Simulation summary

compound & symmetry & case & theory & result \\
\hline
ZrAuCu4 & F-43m & +1.6% biaxial strain in the (111) plane & AM05 & DOS near EF (about ±0.2 eV) 0.556 states/eV per atom; strain-induced change in total energy 6.284 meV atom⁻¹; mean in-plane stress σ∥ (positive = tensile) 4.491 GPa \\
Ga3In2Bi5 & I-4m2 & - & optB88-vdW & DOS near EF (about ±0.2 eV) 0.144 states/eV per atom \\